Calculated properties

Compound  Space group  System  Functional  Remark  Result  measured
Ca3YAl8  P3m1  -  DFT-r2SCAN  -  unit cell dimension a 5.645 angstrom; lattice constant c 9.083 angstrom  -
HgTe  Cm  -  DFT-r2SCAN  -  unit cell dimension a 8.043 angstrom; b 4.649 angstrom; lattice constant c 11.74 angstrom; mass per unit volume 7.651 g/cm3; mean nearest-neighbor separation 2.846 angstrom; mean separation ⟨d⟩ between tellurium and its 4 closest neighbors 2.849 angstrom  HgTe (sphalerite, F-43m): density = 8.0855 g/cm³ (298 K, X-ray density)
CaRuFeP$_{2}$  I$\bar{4}$m2  -  DFT-PBEsol  -  unit cell dimension a 3.915 angstrom; lattice constant c 9.644 angstrom  -
Mg11SbZn6S18  P1  -  DFT-HSE06  -  unit cell dimension a 8.895 angstrom; b 8.897 angstrom; lattice constant c 11.24 angstrom  -
rhombohedral BiAlO3  R3c  Pt substituting for Al, 1 in 8  DFT-r2SCAN  -  unit cell dimension a 5.437 angstrom; lattice constant c 13.43 angstrom; mean dopant-site bond length (CN = 6) 2.097 angstrom; lattice volume change on a per-atom basis 2.984 %  -
SnGe$_{2}$Se$_{2}$Te  P3m1  -  DFT-r2SCAN  -  unit cell dimension a 4.108 angstrom; lattice constant c 21.85 angstrom  -
HfRuCoAl  F$\bar{4}$3m  Zn-for-Al substitution (Zn$_{Al}$), 1/8 substitution  DFT-r2SCAN  -  unit cell dimension a 6.112 angstrom; mean dopant-site bond length (CN = 8) 2.672 angstrom; lattice volume change on a per-atom basis -0.060 %  -
Hf$_{2}$Ni$_{4}$ZnAl  P$\bar{3}$m1  Fe-for-Al substitution (Fe$_{Al}$), 1/4 substitution  DFT-PBEsol  -  unit cell dimension a 4.028 angstrom; lattice constant c 7.898 angstrom; mean dopant-site bond length (CN = 6) 2.389 angstrom; lattice volume change on a per-atom basis -0.491 %  -
GaAl$_{7}$As$_{4}$Sb$_{4}$  R3m  Sn-for-Sb substitution (Sn$_{Sb}$) (site 2 of 4), 1/12 substitution  DFT-r2SCAN  -  unit cell dimension a 4.177 angstrom; lattice constant c 82.64 angstrom; mean dopant-site bond length (CN = 4) 2.610 angstrom; lattice volume change on a per-atom basis -0.017 %  -
OsRuAl$_{4}$  Pmc2$_{1}$  -  DFT-r2SCAN  -  unit cell dimension a 4.155 angstrom; b 7.958 angstrom; lattice constant c 5.044 angstrom; mass per unit volume 7.950 g/cm3; mean nearest-neighbor separation 2.570 angstrom; mean separation ⟨d⟩ between ruthenium and its 10 closest neighbors 2.638 angstrom  -
BaYMnS$_{4}$  P2$_{1}$/m  Ca-for-Ba substitution (Ca$_{Ba}$), 1/4 substitution  DFT-PBEsol  -  unit cell dimension a 6.479 angstrom; b 6.039 angstrom; lattice constant c 8.322 angstrom; mean dopant-site bond length (CN = 8) 3.094 angstrom; lattice volume change on a per-atom basis -2.194 %  -
RhAl$_{2}$  P$\bar{6}$2m  Pd-for-Rh substitution (Pd$_{Rh}$) (site 1 of 2), 11.1% Pd substitution  DFT-r2SCAN  -  unit cell dimension a 7.116 angstrom; lattice constant c 2.939 angstrom; mean dopant-site bond length (CN = 11) 2.651 angstrom; lattice volume change on a per-atom basis 0.477 %  -
Ge2As2Te5  P-3m1  -  r²SCAN+rVV10  -  unit cell dimension a 4.112 angstrom; lattice constant c 16.93 angstrom  a = 4.084, c = 17.01 Å (trigonal)
K2YBiS4  P2/m  Cd substituting for Bi, 1 in 4  DFT-r2SCAN  -  unit cell dimension a 7.043 angstrom; b 4.061 angstrom; lattice constant c 7.701 angstrom; mean dopant-site bond length (CN = 6) 2.792 angstrom; lattice volume change on a per-atom basis -1.376 %  -
HfPdSn  P6$_{3}$mc  Mo-for-Hf substitution (Mo$_{Hf}$), 1/12 substitution  DFT-r2SCAN  -  unit cell dimension a 4.496 angstrom; lattice constant c 6.736 angstrom; mean dopant-site bond length (CN = 14) 3.112 angstrom; lattice volume change on a per-atom basis -1.593 %  -
Sc$_{4}$Sb$_{2}$AsTe  P2/m  Ti-for-Sc substitution (Ti$_{Sc}$) (next to 2 As, 3 Sb and 1 Te), 1/16 substitution  DFT-r2SCAN  -  unit cell dimension a 7.069 angstrom; b 4.065 angstrom; lattice constant c 7.074 angstrom; mean dopant-site bond length (CN = 6) 2.852 angstrom; lattice volume change on a per-atom basis -0.643 %  -
InGa$_{2}$AsSb$_{2}$  P3m1  -  DFT-r2SCAN  -  unit cell dimension a 4.334 angstrom; lattice constant c 10.67 angstrom  -
MgAg$_{2}$GeS$_{4}$  Pmn2$_{1}$  Sn-for-Ge substitution (Sn$_{Ge}$), 1/4 substitution  DFT-r2SCAN  -  unit cell dimension a 7.753 angstrom; b 7.096 angstrom; lattice constant c 6.615 angstrom; mean dopant-site bond length (CN = 4) 2.407 angstrom; lattice volume change on a per-atom basis 1.723 %  -
BaPbNb$_{2}$O$_{6}$  P4/mmm  -  DFT-r2SCAN  -  unit cell dimension a 4.076 angstrom; lattice constant c 8.167 angstrom; mass per unit volume 7.664 g/cm3; mean nearest-neighbor separation 2.205 angstrom; mean separation ⟨d⟩ between niobium and its 6 closest neighbors 2.039 angstrom  -
IrPtSn4  P4/mmm  -  DFT-r2SCAN  -  unit cell dimension a 4.533 angstrom; lattice constant c 6.415 angstrom  -
Be2SnSiP4  I-4  Ga substituting for Si, 1 in 5  DFT-r2SCAN  -  unit cell dimension a 5.268 angstrom; lattice constant c 10.56 angstrom; mean dopant-site bond length (CN = 4) 2.357 angstrom; lattice volume change on a per-atom basis 0.436 %  -
Nb$_{4}$Si$_{3}$  I4/mmm  -  DFT-r2SCAN  -  unit cell dimension a 3.396 angstrom; lattice constant c 19.44 angstrom; mass per unit volume 6.755 g/cm3; mean nearest-neighbor separation 2.717 angstrom; mean separation ⟨d⟩ between niobium and its 10 closest neighbors 2.785 angstrom  -
TaWIr$_{3}$Co$_{3}$  Amm2  Pd-for-Ir substitution (Pd$_{Ir}$) (site 1 of 2), 1/12 substitution  DFT-r2SCAN  doubtful: the cells may be in different spin or electronic states, so their differences needn't come from the stated change  unit cell dimension a 4.317 angstrom; b 5.401 angstrom; lattice constant c 9.222 angstrom; mean dopant-site bond length (CN = 12) 2.682 angstrom; lattice volume change on a per-atom basis 1.485 %  -
TaPd  P4/nmm  Pb substituting for Ta, 1 in 16  DFT-r2SCAN  -  unit cell dimension a 3.293 angstrom; lattice constant c 6.092 angstrom; mean dopant-site bond length (CN = 14) 3.026 angstrom; lattice volume change on a per-atom basis 0.779 %  -